Crystal, Case, Functional, Remark, Isotropic ¹⁷O hyperfine coupling [MHz], Principal ¹⁷O hyperfine value (smallest in size) [MHz], Principal ¹⁷O hyperfine value (middle in size) [MHz], Principal ¹⁷O hyperfine value (largest in size) [MHz]
amorphous In-Ga-Zn oxide (In:Ga:Zn = 3:1:2), "O atom (neighbours Ga at 1.82 Å (which has 4 O), Ga at 1.90 Å (5 O), In at 2.40 Å (6 O), In at 2.45 Å (4 O); 2.19 Å from the defect) at an O vacancy (charge +1; the missing O was bonded to 2 In, 1 Ga and 1 Zn; nearest metals In at 1.7 Å, In at 1.9 Å, Ga at 2.2 Å, Zn at 3.0 Å and Ga at 3.4 Å)", HSE06 on r2SCAN geometries, not checked against measurements; a learned potential made the glass; it may ionize in a larger cell; this form is never the stable one in HSE06, -79.0, -64.0, -65.0, -109
amorphous InGaZnO4 of low density (5.53 g/cm³), "O atom (neighbours Zn at 1.91 Å (which has 4 O), In at 2.04 Å (4 O), In at 2.09 Å (4 O); 1.81 Å from the defect) at an O vacancy (charge +1; the missing O was bonded to 3 In and 1 Zn; nearest metals In at 1.9 Å, Zn at 2.2 Å, In at 2.5 Å, In at 2.8 Å and In at 2.9 Å)", HSE06 on r2SCAN geometries, not checked against measurements; a learned potential made the glass; this form is never the stable one in HSE06, -87.0, -77.0, -77.0, -106
amorphous Ga2O3, "O atom (neighbours Ga at 1.88 Å (which has 5 O), Ga at 1.91 Å (6 O), Ga at 1.94 Å (4 O); 2.69 Å from the defect) at an O vacancy (charge +1; the missing O was bonded to 3 Ga; nearest metals Ga at 1.7 Å, Ga at 1.7 Å, Ga at 2.5 Å, Ga at 3.1 Å and Ga at 3.1 Å)", LAK on r2SCAN geometries, not checked against measurements; a learned potential made the glass; this form is never the stable one in HSE06, -113, -95.0, -95.0, -148
amorphous 1:3:2 indium-gallium-zinc oxide, "O atom (neighbours Ga at 1.84 Å (which has 4 O), Ga at 1.84 Å (3 O), Zn at 2.09 Å (5 O); 2.59 Å from the defect) at an O vacancy (charge +1; the missing O was bonded to 1 In, 1 Ga and 2 Zn; nearest metals Ga at 1.6 Å, Zn at 1.8 Å, In at 2.6 Å, Zn at 2.8 Å and Ga at 3.4 Å)", DFT (r2SCAN), not checked against measurements; a learned potential made the glass; this form is never the stable one in HSE06, -32.7, -20.7, -21.0, -56.5
amorphous Ga-Zn oxide (Ga:Zn = 1:5), "O atom (neighbours Ga at 1.85 Å (which has 4 O), Ga at 1.89 Å (4 O), Ga at 1.97 Å (3 O); 3.5 Å from the defect) at an O vacancy holding one H (charge 0; as H on metal; the missing O was bonded to 1 Ga and 3 Zn; nearest metals Ga at 1.6 Å, Zn at 2.0 Å, Zn at 2.1 Å, Zn at 2.8 Å and Ga at 3.2 Å)", HSE06 on r2SCAN geometries, not checked against measurements; a learned potential made the glass; this form is never the stable one in HSE06, -53.8, -46.8, -47.0, -67.5
amorphous 2:1:2 indium-gallium-zinc oxide, "O atom (neighbours Zn at 1.88 Å (which has 4 O), Zn at 2.01 Å (4 O), In at 2.16 Å (4 O), In at 2.21 Å (5 O); 3.21 Å from the defect) at an O vacancy (charge +1; the missing O was bonded to 1 In, 1 Ga and 1 Zn; nearest metals In at 2.1 Å, Zn at 2.2 Å, Ga at 2.5 Å, Zn at 3.4 Å and Zn at 3.5 Å)", HSE06 on r2SCAN geometries, not checked against measurements; a learned potential made the glass; it may ionize in a larger cell; this form is never the stable one in HSE06, -76.7, -67.1, -67.4, -95.6
amorphous In-Ga-Zn oxide (In:Ga:Zn = 4:1:1), "O atom (neighbours Ga at 1.88 Å (which has 5 O), In at 2.09 Å (4 O), In at 2.11 Å (6 O); 3.06 Å from the defect) at an O vacancy (charge +1; the missing O was bonded to 3 In and 1 Zn; nearest metals In at 2.2 Å, In at 2.3 Å, Zn at 2.6 Å, In at 2.6 Å and Ga at 3.3 Å)", LAK on r2SCAN geometries, not checked against measurements; a learned potential made the glass; it may ionize in a larger cell; this form is never the stable one in HSE06, -52.3, -45.0, -45.8, -66.1
Ga-Zn-O in the amorphous phase (Ga:Zn at. ratio 1:1), "O atom (neighbours Ga at 1.81 Å (which has 4 O), Ga at 1.84 Å (3 O), Zn at 2.03 Å (5 O); 3.06 Å from the defect) at an O vacancy holding one H (charge 0; as H on metal; the missing O was bonded to 2 Ga and 1 Zn; nearest metals Ga at 1.8 Å, Ga at 2.0 Å, Zn at 2.4 Å, Ga at 3.6 Å and Ga at 3.7 Å)", DFT (r2SCAN), not checked against measurements; a learned potential made the glass; this form is never the stable one in HSE06, -42.3, -30.7, -30.8, -65.3
amorphous In-Ga-Zn oxide (In:Ga:Zn = 1:2:1), "O atom (neighbours Ga at 1.84 Å (which has 3 O), Zn at 1.91 Å (4 O), Zn at 1.92 Å (4 O); 3.19 Å from the defect) at an O vacancy (charge +1; the missing O was bonded to 1 In and 2 Ga; nearest metals Ga at 1.7 Å, In at 2.7 Å, Ga at 2.9 Å, Ga at 3.0 Å and Zn at 3.1 Å)", LAK on r2SCAN geometries, not checked against measurements; a learned potential made the glass; this form is never the stable one in HSE06, -46.9, -36.7, -36.9, -67.0
amorphous 1:3:6 indium-gallium-zinc oxide, "O atom (neighbours Ga at 1.86 Å (which has 4 O), Zn at 2.03 Å (4 O), Zn at 2.06 Å (4 O), Zn at 2.12 Å (4 O); 2.32 Å from the defect) at interstitial H (charge 0; as H on metal; nearest metals Zn at 1.8 Å, Zn at 1.8 Å, Zn at 2.1 Å, Zn at 2.4 Å and Ga at 3.0 Å)", DFT (r2SCAN), a learned potential made the glass; the structure isn't a minimum in HSE06; this form is never the stable one in HSE06, -33.9, -18.1, -18.3, -65.3
amorphous In-Ga-Zn oxide (In:Ga:Zn = 2:1:3), "O atom (neighbours Ga at 1.84 Å (which has 3 O), Zn at 2.00 Å (4 O), In at 2.40 Å (5 O), In at 2.46 Å (6 O); 2.54 Å from the defect) at an O vacancy (charge +1; the missing O was bonded to 1 Ga and 3 Zn; nearest metals Ga at 1.8 Å, Zn at 1.9 Å, Zn at 2.4 Å, Zn at 2.4 Å and Zn at 3.3 Å)", DFT (r2SCAN), not checked against measurements; a learned potential made the glass; it may ionize in a larger cell; this form is never the stable one in HSE06, -37.3, -27.1, -27.4, -57.5
amorphous 5:1:6 indium-gallium-zinc oxide, "O atom (neighbours Zn at 2.03 Å (which has 4 O), Zn at 2.08 Å (4 O), In at 2.25 Å (5 O), In at 2.26 Å (6 O); 2.56 Å from the defect) at interstitial H (charge 0; as H on metal; nearest metals Zn at 1.7 Å, Zn at 2.0 Å, Zn at 2.5 Å, In at 2.6 Å and Zn at 3.0 Å)", LAK on r2SCAN geometries, a learned potential made the glass; the structure isn't a minimum in HSE06; this form is never the stable one in HSE06, -24.9, -12.6, -12.9, -49.1
amorphous In-Zn oxide (In:Zn = 1:5), "O atom (neighbours Zn at 1.99 Å (which has 3 O), Zn at 2.12 Å (5 O), Zn at 2.15 Å (4 O), Zn at 2.21 Å (4 O), In at 2.25 Å (6 O); 2.54 Å from the defect) at an O vacancy (charge +1; the missing O was bonded to 4 Zn; nearest metals Zn at 1.8 Å, Zn at 1.9 Å, Zn at 2.0 Å, Zn at 2.5 Å and Zn at 3.2 Å)", LAK on r2SCAN geometries, not checked against measurements; a learned potential made the glass; this form is never the stable one in HSE06, -25.3, -18.0, -18.3, -39.6
amorphous 2:3:1 indium-gallium-zinc oxide, "O atom (neighbours Ga at 1.84 Å (which has 3 O), In at 2.06 Å (6 O), Zn at 2.10 Å (5 O); 3.15 Å from the defect) at an O vacancy (charge +1; the missing O was bonded to 2 In and 2 Ga; nearest metals Ga at 1.9 Å, In at 2.3 Å, Ga at 2.5 Å, In at 2.8 Å and In at 3.6 Å)", LAK on r2SCAN geometries, not checked against measurements; a learned potential made the glass; it may ionize in a larger cell; this form is never the stable one in HSE06, -40.2, -30.1, -30.5, -60.2
Ga-Zn-O in the amorphous phase (Ga:Zn at. ratio 1:2), "O atom (neighbours Zn at 1.95 Å (which has 3 O), Zn at 1.97 Å (4 O), Zn at 2.07 Å (4 O), Zn at 2.09 Å (4 O); 2.71 Å from the defect) at interstitial H (charge 0; as H on metal; nearest metals Zn at 1.7 Å, Zn at 1.9 Å, Ga at 2.9 Å, Zn at 3.6 Å and Ga at 3.7 Å)", HSE06 on r2SCAN geometries, a learned potential made the glass; the structure isn't a minimum in HSE06; this form is never the stable one in HSE06, -26.2, -6.0, -6.2, -66.3